| compound | symmetry | case | method | result |
|---|---|---|---|---|
| ZnNiIrBa | R3m | - | GGA-PBEsol | density of states within about 0.4 eV of the Fermi level 0.675 states/eV per atom |
| Ca3PtGa3Sn2 | P31m | neutral Sn vacancy, 27-atom cell | HSE | density of states within about 0.4 eV of the Fermi level 0.280 states/eV per atom |
| Au<sub>11</sub>PtSr | P-1 | - | HSE | density of states within about 0.4 eV of the Fermi level 0.235 states/eV per atom |
| ordered Hf<sub>0.5</sub>Zr<sub>0.5</sub>TaTe<sub>4</sub> | P-3m1 | S incorporated on the Te sublattice (site 1 of 4), 1 out of 24 | SG4 | density of states within about 0.4 eV of the Fermi level 0.502 states/eV per atom |
| AuBa<sub>2</sub>Sb | P4/mmm | Sr incorporated on the Ba sublattice, 6.25% Sr doping | r²SCAN | density of states within about 0.4 eV of the Fermi level 0.321 states/eV per atom |
| Zr<sub>5</sub>Sc<sub>3</sub>N<sub>8</sub> | R-3m | neutral vacant Sc site, 32-atom host supercell | HSE | density of states within about 0.4 eV of the Fermi level 0.180 states/eV per atom |
| ordered Ta<sub>0.125</sub>Nb<sub>0.875</sub>As<sub>0.25</sub>P<sub>0.75</sub> | Cm | - | HSE | density of states within about 0.4 eV of the Fermi level 0.155 states/eV per atom |
| Ca2Ru2O7 | Imma | neutral Ru vacancy (site 1 of 2), 44-atom cell | GGA-PBEsol | density of states within about 0.4 eV of the Fermi level 0.578 states/eV per atom; spin polarisation near the Fermi level 13.05 %; net spin moment of the cell 4.736 μB; largest spin moment on one atom 1.153 μB |
| Y<sub>3</sub>Ca<sub>5</sub>S<sub>8</sub> | R-3m | - | r²SCAN | density of states within about 0.4 eV of the Fermi level 0.265 states/eV per atom |
| Cu<sub>2</sub>C<sub>3</sub>S<sub>3</sub> | P-1 | Be incorporated on the S sublattice (site 1 of 3), 1 out of 12 | WC | density of states within about 0.4 eV of the Fermi level 0.177 states/eV per atom |
| Ni<sub>5</sub>Fe<sub>2</sub>Mn | C2/m | Co incorporated on the Mn sublattice, 1 out of 4 | r²SCAN | density of states within about 0.4 eV of the Fermi level 0.584 states/eV per atom; spin polarisation near the Fermi level -49.52 %; net spin moment of the cell 51.16 μB; largest spin moment on one atom 3.660 μB |
| Ni<sub>6</sub>PtCoMn | Cm | - | LDA | density of states within about 0.4 eV of the Fermi level 1.476 states/eV per atom; spin polarisation near the Fermi level -26.69 %; largest spin moment on one atom 2.937 μB |